compound	theory	N-Br distance to the leaving ligand in the reactant [Å]	total Wiberg-Mayer bond order to the leaving ligand	relaxed force constant of the bond that breaks [N/m]	Bader charge on the leaving ligand in the reactant [e]	electronic dissociation energy to unrelaxed fragments [kJ/mol]
the gas-phase reaction NBr2 → NBr + Br	PBE0-D3(BJ)	1.841	1.19	262	0.21	179